DFT results

## Si: the Si(001) surface with 1 Sb, 1 Si and 3 H added, structure bc8753
PBEsol results
net change in energy since the start: -0.31 eV